First-principles data

According to DFT-r2SCAN, the (010) face of CaTi$_2$N$_3$ (space group Immm, no. 71) has an E$_{vac}$ − E$_F$ of 2.75 eV.
According to r2SCAN+rVV10, the (210) face of B2 IrAl (space group Pm$\bar{3}$m, no. 221) has an E$_{vac}$ − E$_F$ of 4.66 eV.
According to DFT-r2SCAN, the (103) face of AcGe$_2$ (space group I4$_1$/amd, no. 141) has an E$_{vac}$ − E$_F$ of 3.85 eV.
According to DFT-r2SCAN, the (013) face of orthorhombic Co$_2$Si (spin polarization neglected) has an E$_{vac}$ − E$_F$ of 5.00 eV.
According to DFT-r2SCAN, the (001) surface of Tb2OsAl4Si2 (space group I4/mmm) has an E$_{vac}$ − E$_F$ of 3.03 eV.
According to DFT-r2SCAN, the (120) face of Ti3P-type La$_3$Ge has an E$_{vac}$ − E$_F$ of 2.88 eV.
At the DFT-r2SCAN level, the (10$\bar{1}$2) face of Hf$_2$Ti$_3$N$_4$ (space group P$\bar{3}$m1, no. 164) shows an E$_{vac}$ − E$_F$ of 2.84 eV.
According to DFT-r2SCAN, the (31$\bar{3}$) face of PtIn (space group C2/m, no. 12) has an E$_{vac}$ − E$_F$ of 4.58 eV.
According to r2SCAN+rVV10, the (110) surface of Li2AuSb (space group F-43m) has an E$_{vac}$ − E$_F$ of 3.52 eV.
At the DFT-r2SCAN level, the (11-26) surface of CaCu3Se3 (space group R-3) shows an E$_{vac}$ − E$_F$ of 5.20 eV.
At the DFT-r2SCAN level, the (112) face of Tm$_2$AlSi$_2$ (space group Immm, no. 71) shows an E$_{vac}$ − E$_F$ of 3.77 eV.
According to DFT-r2SCAN, the (201) face of TaNb$_3$C$_4$ (space group Cmmm, no. 65) has an E$_{vac}$ − E$_F$ of 3.61 eV.
At the DFT-r2SCAN level, the (10-10) surface of C14 Laves phase KAu2 (space group P63/mmc) shows an E$_{vac}$ − E$_F$ of 2.62 eV.
At the DFT-r2SCAN level, the (100) face of Au$_2$InGa (space group P2$_1$/m, no. 11) shows an E$_{vac}$ − E$_F$ of 4.29 eV.
At the r2SCAN+rVV10 level, the (21$\bar{3}$2) face of BaAg$_3$Zn$_2$ (space group P6/mmm, no. 191) shows an E$_{vac}$ − E$_F$ of 3.24 eV.
According to DFT-r2SCAN, the (221) face of A15 Ta$_3$Au (space group Pm$\bar{3}$n, no. 223) has an E$_{vac}$ − E$_F$ of 4.03 eV.
According to r2SCAN+rVV10, the (001) face of CaGdMg$_2$ (space group P4/mmm, no. 123) has an E$_{vac}$ − E$_F$ of 3.10 eV.
At the DFT-r2SCAN level, the (110) surface of Fe2TaGa (space group Fm-3m) shows an E$_{vac}$ − E$_F$ of 4.72 eV.
According to r2SCAN+rVV10, the (001) face of YTiP (space group P4/nmm, no. 129) has an E$_{vac}$ − E$_F$ of 2.87 eV.
According to DFT-r2SCAN, the (131) face of Hf$_2$ZrC$_2$ (space group C2/m, no. 12) has an E$_{vac}$ − E$_F$ of 3.46 eV.
At the r2SCAN+rVV10 level, the (0001) face of BaIr (space group R$\bar{3}$m, no. 166) shows an E$_{vac}$ − E$_F$ of 2.59 eV.
According to DFT-r2SCAN, the (010) face of Ti$_8$CN$_2$ (space group C2/m, no. 12) has an E$_{vac}$ − E$_F$ of 3.20 eV.
At the DFT-r2SCAN level, the (310) face of TaNb$_4$C$_4$ (space group I4/m, no. 87) shows an E$_{vac}$ − E$_F$ of 3.71 eV.
At the DFT-r2SCAN level, the (111) face of Ti$_6$AuSn (space group Pm$\bar{3}$, no. 200) shows an E$_{vac}$ − E$_F$ of 3.69 eV.
At the DFT-r2SCAN level, the (10$\bar{1}$1) face of Zr$_2$Fe$_3$Ge (space group P6$_3$/mmc, no. 194) shows an E$_{vac}$ − E$_F$ of 3.49 eV.
According to r2SCAN+rVV10, the (230) face of Sc$_2$BiTe (space group Pbcm, no. 57) has an E$_{vac}$ − E$_F$ of 3.82 eV.
According to DFT-r2SCAN, the (10$\bar{1}$0) face of Zr$_6$CO$_2$ (space group P$\bar{3}$1m, no. 162) has an E$_{vac}$ − E$_F$ of 3.08 eV.
At the DFT-r2SCAN level, the (010) face of Hf$_3$Cu$_4$Ga$_4$ (space group Immm, no. 71) shows an E$_{vac}$ − E$_F$ of 4.53 eV.
At the DFT-PBEsol level, the (0001) surface of AlB2 (space group P6/mmm) shows an E$_{vac}$ − E$_F$ of 4.77 eV.
At the DFT-r2SCAN level, the (10$\bar{1}$0) face of FeCo$_6$Ga$_5$ (space group P$\bar{3}$m1, no. 164) shows an E$_{vac}$ − E$_F$ of 4.60 eV.
At the DFT-r2SCAN level, the (100) face of Zr$_3$Ga$_2$ (space group P4/mbm, no. 127) shows an E$_{vac}$ − E$_F$ of 3.74 eV.
At the DFT-r2SCAN level, the (101) face of CaPtAl (space group Pnma, no. 62) shows an E$_{vac}$ − E$_F$ of 2.83 eV.